DFT results

Within r2SCAN+SOC, n-type carriers in silver gallium aluminum selenide (Ag₂GaAlSe₄) in I-4 is found to have a thermopower S with 1e+18 carriers/cm³ at 300 K of -245 uV/K, a thermopower S with 1e+19 carriers/cm³ at 300 K of -89 uV/K and a thermopower S with 1e+20 carriers/cm³ at 300 K of -24 uV/K.
N-type carriers in AlSiTe in R-3m was studied in HSE06+SOC, where its thermopower S with 1e+18 carriers/cm³ at 300 K equals -588 uV/K, its thermopower S with 1e+19 carriers/cm³ at 300 K equals -390 uV/K, its thermopower S with 1e+20 carriers/cm³ at 300 K equals -196 uV/K and its thermopower S with 1e+21 carriers/cm³ at 300 K equals -67 uV/K.